| formula | space group | method | optical dielectric constant ε∞ calculated with HSE06 | expt. |
|---|---|---|---|---|
| 2H-SiC | P6_3mc | HSE06, on the structure from r²SCAN | 6.44 | electronic permittivity = 6.84 (2H, along c) |